Simulation summary

crystal; space group; system; functional; remark; result
WMoTe4; Pmn21, #31; -; r2SCAN+D3(BJ)+SOC; -; electronic density of states near the Fermi level (within about 0.4 eV) 0.284 states/eV per atom
InAl2P2As(11-20) slab; P3m1, #156; 4.0 Å thick; PBEsol; -; E_vac − E_VBM 5.73 eV
Y2ScInN4; R3m, #160; -; PBEsol; -; "cell parameter a 3.352 angstrom; c-axis lattice parameter 32.23 angstrom"
Y4AgHg2In(11-20) slab; R-3m, #166; 7.8 Å thick; LDA; doubtful: it includes the strain energy of another functional's geometry; surface energy γ 1.31 J/m^2